4H-SiC in P63mc, Zn on Si's site, on the 2b site with 4 C neighbours at a mean 1.89 Å
functional: HSE06
shortest Zn–C bond length, q = +1: 2.05 Å
Zn dopant offset from the lattice site at q = +1: 0.02 Å
shortest Zn–C bond length, q = 0: 1.97 Å
Zn dopant offset from the lattice site at q = 0: 0.07 Å
shortest Zn–C bond length, q = -1: 2.00 Å
Zn dopant offset from the lattice site at q = -1: 0.08 Å